Computed values

Compound	Symmetry	Method	Computed direct gap Eg,dir [eV]	Harmonic average of the effective mass of holes over crystal directions [m₀]
Mo5S3Se7	Cm, no. 8	HSE06+D3(BJ)	1.844	0.792